DFT results

Formula  Space group  System  Functional  Calculated lowest direct band-gap energy E$_{dir}$ [eV]
Lu2CCl2  R-3m  +2% uniaxial strain along [1-100]  revPBE0  2.603